Computed values

(101)-oriented alpha-cristobalite SiO₂ with 4.9 Q3 Si-OH surface sites per nm², band of the O-H stretch of OH bonded to Si (one mode per cell) at the reacting site before the step O-SiMe3* + Al2Me6 → O-Al2Me5* + SiMe4 (earlier: SiMe3(NMe2) binds at O-H and loses NMe2 as HNMe2), 1.6 nm² per periodic cell / r2SCAN+rVV10 / ⟨d⟩ of the stretching bonds 0.964 Å / longitudinal interatomic force constant (Cartesian IFC) of the bond 49.1 eV/Å²